Simulation summary

tetragonal Fe₂Ni₉As [P4/mmm], at 2.5 GPa / DFT (LDA) / net magnetic moment μ 0.83 Bohr magnetons per atom
rhombohedral GaNi₃ [R3̄m] / DFT (r2SCAN) / net magnetic moment μ 0.21 Bohr magnetons per atom [experiment: GaNi3 (Pm-3m): saturation moment per atom 0.122 μB (doped with 1 at.% Fe; printed per Fe atom, magnetization)]
tetragonal Mn₄Co₅ [I4/mmm] / DFT-PBEsol / net magnetic moment μ 1.89 Bohr magnetons per atom
tetragonal tellurium [P4₁] / GW (G₀W₀@r²SCAN) / calculated minimum direct energy gap 0.996 eV [experiment: Te (hexagonal, P3121): band gap 0.33 eV]
monoclinic Li₄Nb₄SO₇ [Cm] / BEEF-vdW / calculated minimum direct energy gap 1.558 eV
tetragonal Al₂Co₅Ni [I4/mmm] / EAM (force field) / shear modulus (VRH average) 41.49 GPa / Young's modulus (Voigt–Reuss–Hill average) 112.4 GPa / elastic modulus C11 203.4 GPa / elastic modulus C12 69.35 GPa / elastic modulus C13 113.6 GPa / elastic modulus C33 158.0 GPa
triclinic BaGa [P1̄] / DFT (LDA) / density of states N(E) averaged over approximately EF ± 0.2 eV 0.671 states/eV per atom
Y2Co8SiGe [Immm] / MVS / net magnetic moment μ 1.11 Bohr magnetons per atom